Compound	System	Functional	Remark	Result
the gas-phase dissociative electron attachment e⁻ + BHMe → BMe + H⁻	-	B2GP-PLYP-D3(BJ)//ωB97X-D3(BJ)	not checked against measurements	thermochemical threshold at 0 K 2.70 eV
Nb(CH$_3$O)$_5$ + Si$_2$H$_6$ → Nb(CH$_3$O)$_4$(SiH$_3$) + SiH$_3$OCH$_3$ silylation transition state in the gas phase	singlet reaction channel	ωB97X-D3(BJ)	-	abs(ν$_{imag}$) 211 cm-1; Nb···H separation in the additional bonding contact between the reactants 2.28 Å; Mayer bond order of the additional Nb–H bond between the two reactants 0.19; Σq_Hirshfeld (atoms of reactant 1) 0.26 e